First-principles data

Mo<sub>3</sub>V<sub>4</sub>Ti (P4/mmm, tetragonal) | r2SCAN meta-GGA | dip position in the reflection spectrum: 420 nm | reflectance R(λ<sub>dip</sub>): 54 %
Cu<sub>4</sub>Zr<sub>2</sub>HfSi<sub>4</sub> (Immm, orthorhombic) | r2SCAN meta-GGA | dip position in the reflection spectrum: 740 nm | reflectance R(λ<sub>dip</sub>): 46 %
Mo<sub>3</sub>Hf<sub>3</sub>AsP<sub>2</sub> (P-62m, hexagonal) | r2SCAN meta-GGA | dip position in the reflection spectrum: 450 nm | reflectance R(λ<sub>dip</sub>): 48 %
Chevrel Mo<sub>6</sub>LiSe<sub>8</sub> | r2SCAN meta-GGA | dip position in the reflection spectrum: 470 nm | reflectance R(λ<sub>dip</sub>): 35 %
KNb4O5F (P4/mmm) | r2SCAN meta-GGA | dip position in the reflection spectrum: 450 nm | reflectance R(λ<sub>dip</sub>): 23 %
Ga<sub>2</sub>Rh<sub>3</sub>Y (P6/mmm, hexagonal) | r2SCAN meta-GGA | dip position in the reflection spectrum: 430 nm | reflectance R(λ<sub>dip</sub>): 43 %
Fe3GaC (R-3m) | r2SCAN meta-GGA | dip position in the reflection spectrum: 420 nm | reflectance R(λ<sub>dip</sub>): 40 %
SrNiP (P63/mmc) | r2SCAN meta-GGA | dip position in the reflection spectrum: 620 nm | reflectance R(λ<sub>dip</sub>): 50 %
Al<sub>2</sub>CoMgLa (P4/mmm, tetragonal) | r2SCAN meta-GGA | dip position in the reflection spectrum: 700 nm | reflectance R(λ<sub>dip</sub>): 46 %
CuMn<sub>3</sub>Ti<sub>4</sub> (P4/mmm, tetragonal) | r2SCAN meta-GGA | dip position in the reflection spectrum: 420 nm | reflectance R(λ<sub>dip</sub>): 51 %
ZnPd<sub>3</sub>Ti<sub>2</sub> (P4mm, tetragonal) | r2SCAN meta-GGA | dip position in the reflection spectrum: 570 nm | reflectance R(λ<sub>dip</sub>): 46 %
Al<sub>9</sub>Cu<sub>2</sub>Y<sub>3</sub> (Immm, orthorhombic) | r2SCAN meta-GGA | dip position in the reflection spectrum: 480 nm | reflectance R(λ<sub>dip</sub>): 57 %